First-principles data

| formula | system | functional | remark | α<sub>iso</sub> (static, electronic) [Å³] |
|---|---|---|---|---|
| gaseous WO2Br | name: bromodioxotungsten | ωB97M-V without VV10//ωB97X-D3(BJ) | not checked against measurements | 9.62 |
| gaseous CoF2Cl | name: chlorodifluorocobalt | ωB97M-V without VV10//ωB97X-D3(BJ) | not checked against measurements | 6.84 |
| gaseous RhCp(cod) | name: (1,5-cyclooctadiene)(cyclopentadienyl)rhodium | ωB97M-V without VV10//ωB97X-D3(BJ) | not checked against measurements | 25.8 |
| gaseous AlMe(NH3) | name: ammine(methyl)aluminium | ωB97M-V without VV10//ωB97X-D3(BJ) | not checked against measurements | 12.8 |
| gaseous ZrHCl3 | name: trichlorohydridozirconium | ωB97M-V without VV10//ωB97X-D3(BJ) | not checked against measurements | 12.6 |
| gaseous Si(NMe2)4 | name: tetrakis(dimethylamino)silane | ωB97M-V without VV10//ωB97X-D3(BJ) | not checked against measurements | 23.6 |
| gaseous NbF5 | name: niobium pentafluoride | ωB97M-V without VV10//ωB97X-D3(BJ) | not checked against measurements | 6.06 |
| gaseous Ti(SMe)4 | name: tetrakis(methanethiolato)titanium | ωB97M-V without VV10//ωB97X-D3(BJ) | not checked against measurements | 26.8 |
| gaseous SiMe3(CH2Ph) | name: (benzyl)trimethylsilane | ωB97M-V without VV10//ωB97X-D3(BJ) | not checked against measurements | 21.6 |
| gaseous MoFCl3 | name: trichlorofluoromolybdenum | ωB97M-V without VV10//ωB97X-D3(BJ) | not checked against measurements | 12.7 |
| gaseous Sn(O)Me2 | name: dimethyloxotin | ωB97M-V without VV10//ωB97X-D3(BJ) | not checked against measurements | 10.3 |
| gaseous CoS2 | name: cobalt disulfide | ωB97M-V without VV10//ωB97X-D3(BJ) | not checked against measurements; a ground state's spin is unsure | 11.7 |
| gaseous Ru(EtCp) | name: (ethylcyclopentadienyl)ruthenium | ωB97M-V without VV10//ωB97X-D3(BJ) | not checked against measurements | 17.5 |
| gaseous Al(EtCp) | name: (ethylcyclopentadienyl)aluminium | ωB97M-V without VV10//ωB97X-D3(BJ) | not checked against measurements | 17.2 |
| gaseous AlCl(NHMe) | name: chloro(methylamido)aluminium | ωB97M-V without VV10//ωB97X-D3(BJ) | not checked against measurements | 10.4 |
| gaseous BCl2 | name: boron dichloride | ωB97M-V without VV10//ωB97X-D3(BJ) | not checked against measurements | 6.74 |
| gaseous Zr(NMe2)4 | name: tetrakis(dimethylamido)zirconium (TDMAZ) | ωB97M-V without VV10//ωB97X-D3(BJ) | not checked against measurements | 27.8 |
| gaseous TeOCl2 | name: dichlorooxotellurium | ωB97M-V without VV10//ωB97X-D3(BJ) | not checked against measurements | 10.5 |
| gaseous CoBr(CO)2 | name: bromodicarbonylcobalt | ωB97M-V without VV10//ωB97X-D3(BJ) | not checked against measurements | 12.1 |
| gaseous PF2 | name: phosphorus difluoride | ωB97M-V without VV10//ωB97X-D3(BJ) | not checked against measurements | 3.98 |
| gaseous Ru(CO)4(PMe3) | name: tetracarbonyl(trimethylphosphine)ruthenium | ωB97M-V without VV10//ωB97X-D3(BJ) | not checked against measurements | 23.7 |
| gaseous Sn(NHMe)4 | name: tetrakis(methylamido)tin | ωB97M-V without VV10//ωB97X-D3(BJ) | not checked against measurements | 18.4 |
| gaseous TaH2Cl3 | name: trichlorodihydridotantalum | ωB97M-V without VV10//ωB97X-D3(BJ) | not checked against measurements | 13.2 |
| gaseous SiH3(OPh) | name: (phenoxy)silane | ωB97M-V without VV10//ωB97X-D3(BJ) | not checked against measurements | 15.0 |